Compound  Space group  System  Functional  Remark  Isotropic ⁶⁹Ga hyperfine coupling a [MHz]  Axial ⁶⁹Ga hyperfine coupling b (A∥ = a + 2b) [MHz]
wurtzite GaN  P63mc  Sc on Ga's site next to a vacancy of Ga, charge 0, spin 3/2, about Cs symmetry, nucleus: Ga with 4 N at 1.92 to 1.94 Å, 3.9 Å from the atom with the most spin, mean of 2 alike  HSE06  the isotropic part lacks core polarization  -32.4  -0.28
β-Ga2O3  #12  complex of a C substitutional on O and a Be substitutional on Ga (C_O–Be_Ga), charge 0, spin 1/2, on the Ga site with 4 O at a mean 1.84 Å and the O site with 3 Ga at a mean 1.87 Å, about C1 symmetry, nucleus: Ga with 4 O at 1.92 to 2.19 Å and 1 C at 1.99 Å, 1.99 Å from the atom with the most spin  DD-PBE0 on HSE06 geometries  this charge is never the stable one; the isotropic part lacks core polarization  -71.0  5.88
zincblende AsGa  -  W substitutional on Ga (W_Ga), charge 0, spin 1/2, about D2d symmetry, nucleus: Ga with 4 As at 2.45 to 2.47 Å, 4.02 Å from the atom with the most spin, mean of 8 alike  r2SCAN on HSE06 geometries  the ground state is unsure; the isotropic part lacks core polarization; in a test radical the isotropic part was over 25% off the all-electron value  8.96  1.72